Simulation summary

Task: estimate the r2SCAN result for MoWTa2P4 in #25 (+1% axial strain along [100] at fixed cross-section).
Answer: calculated VBM–CBM gap 0.00 eV

Task: estimate the PET-OMat-S (machine-learned potential) result for 3C-SiC in F-43m (remark: doubtful: it includes the strain energy of another functional's geometry).
Answer: ΔHf -0.27 eV/atom
In the lab, it shows a formation enthalpy of -65.3 kJ/mol (cubic, beta, 298.15 K).

Task: estimate the PBE result for Ru8FePt7Bi8 in Fm-3m.
Answer: V/N 19.5 Å³ per atom

Task: estimate the PBEsol result for AlGaCu2O4 in #164 (-0.5% strain applied along the [11-20] axis) (remark: without LO-TO splitting).
Answer: ω_max(Γ) 776 cm⁻¹

Q: What does PET-OMat-S (machine-learned potential) give for Nb5C2N3 in #166 (remark: without LO-TO splitting)?
A: The ω_max(Γ) is 596 cm⁻¹.

Q: What does TPSS give for CuAl in #166?
A: The calculated VBM–CBM gap is 0.00 eV.
Experimentally, CuAl (C2/m) has a band gap of 0 eV (metallic, no gap).

Task: estimate the PBE result for AgLi4Cl5 in #166.
Answer: V/N 18.1 Å³ per atom

Task: estimate the Stillinger-Weber (force field) result for wurtzite CdSe in #186 (+1.5% strain applied along the [11-20] axis).
Answer: lowest optical phonon frequency at Γ (imaginary shown as negative) 73.32 cm⁻¹

Q: What does LDA give for SnPb4S3Te2 in #107?
A: The ΔHf is -0.43 eV/atom.

Task: estimate the PET-MAD-S 1.6 (machine-learned potential) result for In4PAs2Sb in #6 (remark: without LO-TO splitting).
Answer: ω_max(Γ) 293 cm⁻¹

Task: estimate the PBEsol result for Fe3Ni2 in C2/m (-2.25% uniaxial strain along [001]).
Answer: V/N 10.7 Å³ per atom

Task: estimate the r2SCAN result for AgAsSe2 in #166 (pressurized to 1 GPa) (remark: doubtful: the gap is so narrow that the bands may be crossed or inverted).
Answer: calculated direct gap Eg,dir 0.954 eV
As measured, AgAsSe2 (rocksalt (B1), Fm-3m) at ambient pressure has a band gap of 0.9 eV.

Q: What does PET-OMAD-S (machine-learned potential) give for In3AlO6 in #146 ((10-10)-plane biaxial strain: -2%)?
A: The E_strained − E_unstrained is 8.015 meV atom⁻¹ and the mean in-plane stress (negative in compression) is -5.582 GPa.

Q: What does PBEsol give for alpha-cristobalite SiO2 in #92 (-2% strain applied along the [001] axis)?
A: The lattice parameter a is 5.030 Å, the unit-cell edge length c is 6.896 Å, the mass per unit volume is 2.287 g/cc, the average distance from each atom to its closest neighbor is 1.620 Å, the minimum distance from O to its nearest neighbors is 1.620 Å and the longest O bond length in the first coordination shell is 1.621 Å.
In the lab, unstrained SiO2 (cristobalite, P41212) shows a density of 2.26 g/cm³ (X-ray density, phase in fly ash sintered at 1200 C, X-ray diffraction). In the lab, unstrained SiO2 (low cristobalite, P43212) shows a = 4.97, c = 6.93 Å.

Q: What does r2SCAN give for TaBiBa2O6 in #123?
A: The mass per unit volume is 7.975 g/cc, the average distance from each atom to its closest neighbor is 2.252 Å, the lattice parameter a is 4.285 Å, the unit-cell edge length c is 8.626 Å and the average distance from the Ba site to its 12 nearest neighbors is 3.040 Å.

Q: What does PBEsol give for B2 RhAl (remark: without LO-TO splitting)?
A: The ω_max(Γ) is 290 cm⁻¹.